Simulation summary

- ZrNbO4F [P222_1, orthorhombic]: r2SCAN0 calculated largest energy gap near the Fermi level 5.805 eV, calculated ε(lowest unoccupied) − ε(highest occupied) 5.805 eV
- ordered Sr3In0.5Al0.5 [I4/mmm, tetragonal]: PET-OMat-S (machine-learned potential) wavenumber of the lowest-lying optical phonon at the Brillouin zone centre (negative if imaginary) 35.06 cm-1
- NiAs-type NbS (10-10) [P6_3/mmc, hexagonal], 16.9 Å thick: DFT-HSE06 (remark: doubtful: it includes the strain energy of another functional's geometry) γ_surf 0.80 J/m^2
- BaSrCrO4 (010) [P2_1/m, monoclinic], 14.4 Å thick: DFT-r2SCAN ionization energy 3.55 eV
- Na4RuH6 [R-3c, rhombohedral], Ir_Ru defect, 1 of 4 replaced: DFT-PBEsol (remark: doubtful) total magnetic moment per cell 0.407 μ_B, maximum site-projected spin moment 0.030 μ_B
- tetragonal CrB (100) [I4_1/amd, tetragonal], 4.3 Å thick: DFT-PBEsol γ_surf 4.50 J/m^2
- orthorhombic SrZrO3 [Pnma, orthorhombic], Bi_Zr defect, 1 of 8 replaced: DFT-PBEsol calculated largest energy gap near the Fermi level 1.713 eV, calculated ε(lowest unoccupied) − ε(highest occupied) 0.000 eV
- ZrRu3C [Pm-3m, cubic]: DFT (LDA) electronic density of states near the Fermi level (within about 0.4 eV) 0.347 states/eV per atom
- Pd2Cu3Ag2 [Cm, monoclinic]: DFT-r2SCAN mean nearest-neighbour (NN) distance of silver for a coordination number of 12 2.727 Å, mean nearest-neighbour (NN) distance of copper for a coordination number of 12 2.713 Å
- ScZr2InN [P4/mmm, tetragonal], neutral Vac_In defect, 30-atom supercell, referenced to the pure elements: DFT-r2SCAN formation energy E_f 3.36 eV
- Rh2Pt (0001) [P-3m1, trigonal], 13.2 Å thick: TM γ_surf 2.82 J/m^2
- SrOsO3 (001) [C2/m, monoclinic], 12.3 Å thick: DFT-HSE06 conduction band minimum below the vacuum level 4.36 eV
- TiNb, (110) thin film, around 10 angstroms thick, outermost niobium swapped out for gallium: DFT-r2SCAN electronic density of states near the Fermi level (within about 0.2 eV) 1.059 states/eV per atom
- UScS3 [Cmcm, orthorhombic], Sb_S defect (site 1 of 2), 5.56% Sb doping: vdW-DF2 electronic density of states near the Fermi level (within about 0.4 eV) 0.761 states/eV per atom, spin polarization near EF 74.60 %, total magnetic moment per cell 14.69 μ_B, maximum site-projected spin moment 2.394 μ_B
- UBi2O6 (11-20) [P-3m1, trigonal], 3.9 Å thick: DFT-PBEsol ionization energy 6.20 eV
- Sr6AgIn [C2/m], neutral Sr vacancy (13-fold site), 32-atom cell, from the pure elements: DFT-r2SCAN formation energy E_f 1.64 eV